First-principles data

## the gas-phase dissociation SnCl3 → SnCl2 + Cl
r2SCAN-D4//ωB97X-D3(BJ) results
remark: not checked against measurements
ΔE_diss(0 K): 2.01 eV

## one Na atom on free-standing monolayer 1H-TaS2 with one S vacancy in the upper face
RPBE on rev-vdW-DF2 geometries results
remark: the same calculation in r2SCAN+rVV10 missed its lab check
transition-state energy for penetration relative to the free atom: 2.35 eV
transition-state energy for passing through the sheet, relative to an adatom on the pristine sheet: 5.04 eV